Simulation summary

Q: What does PBEsol give for CoFe [Amm2] (+2.4% biaxial strain in the (100) plane)?
A: The maximum first-shell bond length around cobalt is 2.495 Å and the out-of-plane strain normal to (100) is -1.799 %.

Task: estimate the PBEsol result for FeCoPtNi [Pm] (-1.5% uniaxial strain along [100]).
Answer: maximum first-shell bond length around cobalt 2.908 Å